| compound | symmetry | theory | remark | result |
|---|---|---|---|---|
| InGaV₂O₆ | Pnma, orthorhombic | r2SCAN+U | - | average volume per atom 11.4 Å³ per atom |
| Cu₃Al₂₀Sb₂₁ | P3, trigonal | HSE | - | calculated direct gap Eg^dir 1.48 eV; calculated fundamental gap including spin–orbit effects 1.20 eV |
| YMg3N3 | R3m | r²SCAN | - | magnetization M 0.00 μ_B/atom |
| Co₄GeSi | Pmn2₁, orthorhombic | r²SCAN | - | B0 218 GPa |
| MnCd | Pm3̄m, cubic | r²SCAN | - | average volume per atom 18.2 Å³ per atom |
| MgPd₃Au | C2/c, monoclinic | r²SCAN | - | calculated E_gap 0.00 eV |
| Zr₉CoPd₉Pb₈Bi | P31m, trigonal | r²SCAN | the magnetic order is undecided | maximum on-site magnetic moment 1.83 Bohr magnetons; volume magnetization μ0M 0.04 T; abs(P(EF)) 8 %; energy of the lowest non-ferromagnetic order relative to the ferromagnetic state 0.0 meV per magnetic atom |
| MgCdGe2As2P2 | C2 | HSE | - | calculated E_gap 1.68 eV |